Compound & Symmetry & Functional & Result \\
\hline
C12H13BF2O4 & P-1 & r²SCAN+rVV10 & nearest neighbours (C–H) 1.07 Å; nearest neighbours (C–O) 1.29 Å; nearest neighbours (B–F) 1.38 Å; nearest neighbours (C–C) 1.38 Å \\
commensurate CDW 1T-tantalum diselenide & P$\bar{1}$ & r²SCAN+rVV10 & nearest neighbours (Ta–Se) 2.46 Å \\